Task: estimate the PET-MAD-S 1.6 (machine-learned potential) result for monoclinic InGa3As3N (#6) (uniaxial [001] strain of +3.6%).
Answer: atomic volume 21.1 Å³ per atom

Task: estimate the PET-OMat-S (machine-learned potential) result for Fe3Si (Fm-3m) (-2.4% uniaxial strain along [001], other dimensions held).
Answer: lowest zone-center optical phonon frequency (negative if imaginary) 263.2 1/cm